Simulation summary

| Compound | Space group | Theory | Result |
|---|---|---|---|
| trigonal MgCrF₆ | No. 149 | r²SCAN+U | mean Bader charge (Mg) 1.81 e; mean Bader charge (Cr) 2.36 e; mean Bader charge (F) -0.70 e |
| SrSc4Ni5 | P4/mmm | r2SCAN | mean Bader charge (Sr) 1.14 e; mean Bader charge (Sc) 1.47 e; mean Bader charge (Ni) -1.41 e |
| tetragonal LaCoNiSi₂ | No. 119 | r2SCAN | mean Bader charge (La) 1.52 e; mean Bader charge (Co) -0.38 e; mean Bader charge (Ni) -0.52 e; mean Bader charge (Si) -0.31 e |
| triclinic Ag₃Au₂Br₈ | No. 2 | r²SCAN+rVV10 | mean Bader charge (Ag) 0.53 e; mean Bader charge (Au) 0.47 e; mean Bader charge (Br) -0.32 e |
| orthorhombic CaCuO₂ | No. 62 | r²SCAN+U | mean Bader charge (Ca) 1.56 e; mean Bader charge (Cu) 1.08 e; mean Bader charge (O) -1.32 e |
| trigonal Tl₆MnI₈ | No. 162 | r²SCAN+U+rVV10 | mean Bader charge (Tl) 0.60 e; mean Bader charge (Mn) 1.22 e; mean Bader charge (I) -0.60 e |
| hexagonal K₃InSi₂O₇ | No. 194 | r2SCAN | mean Bader charge (K) 0.85 e; mean Bader charge (In) 2.10 e; mean Bader charge (Si) 3.31 e; mean Bader charge (O) -1.61 e |
| rhombohedral Zr₅C₄N | No. 166 | r2SCAN | mean Bader charge (Zr) 2.02 e; mean Bader charge (C) -2.06 e; mean Bader charge (N) -1.88 e |
| Ca2LaNbO6 | R3 | r2SCAN | mean Bader charge (Ca) 1.58 e; mean Bader charge (La) 2.12 e; mean Bader charge (Nb) 2.85 e; mean Bader charge (O) -1.36 e |
| hexagonal LaAgAl | No. 189 | r2SCAN | mean Bader charge (La) 1.34 e; mean Bader charge (Ag) -1.41 e; mean Bader charge (Al) 0.07 e |
| cubic CaPd₂Bi | No. 225 | r2SCAN | mean Bader charge (Ca) 1.36 e; mean Bader charge (Pd) -0.66 e; mean Bader charge (Bi) -0.05 e |
| tetragonal Tb₅Tl₃ | No. 140 | r2SCAN | mean Bader charge (Tb) 1.24 e; mean Bader charge (Tl) -2.06 e |
| triclinic K₂GeO₂ | No. 2 | r2SCAN | mean Bader charge (K) 0.82 e; mean Bader charge (Ge) 1.12 e; mean Bader charge (O) -1.38 e |
| orthorhombic TaRh₆In₅ | No. 65 | r2SCAN | mean Bader charge (Ta) 1.52 e; mean Bader charge (Rh) -0.78 e; mean Bader charge (In) 0.63 e |
| Li2MnGeSe4 | Pmn21 | r2SCAN | mean Bader charge (Li) 0.88 e; mean Bader charge (Mn) 1.15 e; mean Bader charge (Ge) 1.09 e; mean Bader charge (Se) -1.00 e |
| C17H18O | P-1 | r²SCAN+rVV10 | mean Bader charge (C) 0.03 e; mean Bader charge (H) 0.04 e; mean Bader charge (O) -1.22 e |
| YCu6Ga6 | Immm | r2SCAN | mean Bader charge (Y) 1.62 e; mean Bader charge (Cu) -0.25 e; mean Bader charge (Ga) -0.02 e |
| trigonal AgSnNb₂S₄ | No. 164 | r2SCAN | mean Bader charge (Ag) 0.32 e; mean Bader charge (Sn) 0.43 e; mean Bader charge (Nb) 1.56 e; mean Bader charge (S) -0.97 e |
| rhombohedral MgGa₁₂Al₆ | No. 148 | r2SCAN | mean Bader charge (Mg) 1.56 e; mean Bader charge (Ga) -0.41 e; mean Bader charge (Al) 0.55 e |
| triclinic Na₄Bi₂O₅ | No. 2 | r2SCAN | mean Bader charge (Na) 0.87 e; mean Bader charge (Bi) 1.60 e; mean Bader charge (O) -1.33 e |
| tetragonal Sr₂Pt₄BiSb₃ | No. 115 | r2SCAN | mean Bader charge (Sr) 1.46 e; mean Bader charge (Pt) -1.04 e; mean Bader charge (Bi) 0.40 e; mean Bader charge (Sb) 0.29 e |
| monoclinic La₄SnBiSe₂ | No. 10 | r²SCAN+rVV10 | mean Bader charge (La) 1.55 e; mean Bader charge (Sn) -1.77 e; mean Bader charge (Bi) -1.58 e; mean Bader charge (Se) -1.44 e |
| TiP-type ZrP | - | r2SCAN | mean Bader charge (Zr) 1.72 e; mean Bader charge (P) -1.72 e |
| cubic Sr₂PdTiO₆ | No. 225 | r2SCAN | mean Bader charge (Sr) 1.64 e; mean Bader charge (Pd) 1.57 e; mean Bader charge (Ti) 2.31 e; mean Bader charge (O) -1.19 e |